DFT results

| Crystal | Symmetry | Functional | Remark | Result |
|---|---|---|---|---|
| tetragonal SnMnCo2 | P4/mmm, No. 123 | r2SCAN | metallic, and in good metals electrons carry most of the heat | B/G 1.69; longitudinal sound velocity v_L 5.45 km s⁻¹; transverse elastic wave velocity v_t 3.14 km s⁻¹; average sound speed v_avg 3.48 km s⁻¹; Θ_D 438 K; κ_min 1.2 W/m-K |
| monoclinic Nb2CrMg2O8 | C2/c, No. 15 | r2SCAN+U | - | largest sphere-integrated spin magnetisation 3.01 μ_B |
| HfZrNi2Pd2In2 | P-4m2 | r2SCAN | - | bulk modulus B_0 155 GPa |
| tetragonal Mg5Si3 | I4/mcm, No. 140 | r2SCAN | - | g(E_F) 0.30 per eV per atom |